crystal  symmetry  system  method  electron affinity [eV]
sarcopside-type Ni3(PO4)2  P21/c  (101) surface, ending in 2 O over P, from the bulk band edges  HSE06  4.04